Crystal, Space group, Case, Theory, Remark, Result
Al3Pa, #194, -, r²SCAN, -, lowest energy change on exchanging the positions of two dissimilar atoms 2.98 eV
NiSO4(112) surface, #63, -, "HSE06, as a correction to r²SCAN+U+rVV10", -, IP_HSE06 9.07 eV; electron affinity (EA) from the HSE06 hybrid functional 4.00 eV
Ru2SeS3, P21, -, r²SCAN+rVV10, -, density 6.74 g/cm3; decomposition energy (negative if stable) 25 meV atom⁻¹; crystal binding energy relative to isolated atoms 4.87 eV per atom
Ta2ZrB4(112) surface, #71, -, RPBE, "on (112), with the saddle 0.39 eV below the gas", dissociative adsorption barrier of gas-phase H2O (RPBE) 0.00 eV
La3Ge5, Fdd2, -, r²SCAN, -, density 6.45 g/cm3; decomposition energy (negative if stable) -18 meV atom⁻¹; crystal binding energy relative to isolated atoms 4.75 eV per atom; N(EF) 0.50 per eV per atom
Sc8Mg48Li7NaO64, #139, -, r²SCAN, -, ΔHf -3.0 eV per atom
ZnCdSb2, #19, -, r²SCAN+rVV10, -, total magnetic moment per atom 0.0 Bohr magnetons per atom
ZrNi4As2, P42/mnm, -, r²SCAN+rVV10, -, density 8.66 g/cm3; decomposition energy (negative if stable) -15 meV atom⁻¹; crystal binding energy relative to isolated atoms 5.12 eV per atom; N(EF) 0.73 per eV per atom
PbIn5(131) surface, #65, -, r²SCAN, -, surface formation energy 0.3 J/m²
MgAl2S4, R-3m, -, r²SCAN+rVV10, -, bulk elastic modulus 43 GPa
V2TiO4, #65, -, r²SCAN+rVV10, -, density 4.82 g/cm3; decomposition energy (negative if stable) 62 meV atom⁻¹; crystal binding energy relative to isolated atoms 6.51 eV per atom
Na3InO3, P21/c, O vacancy, "the study of a defect (r²SCAN, against HSE06's band edges)", -, O vacancy formation energy under O-poor conditions with the Fermi level at mid-gap -0.78 eV
Ga2Pt3Na, #191, -, r²SCAN, -, density 11.73 g/cm3; decomposition energy (negative if stable) 6 meV atom⁻¹; crystal binding energy relative to isolated atoms 4.61 eV per atom; N(EF) 0.34 per eV per atom
Tl2Se2S, #36, -, HSE, -, calculated band-gap energy 0.8 eV
TiMgF6, #148, -, HSE, -, calculated band-gap energy 7.0 eV
W2DyCsO8, #15, -, HSE, 4f levels left out, calculated band-gap energy 4.9 eV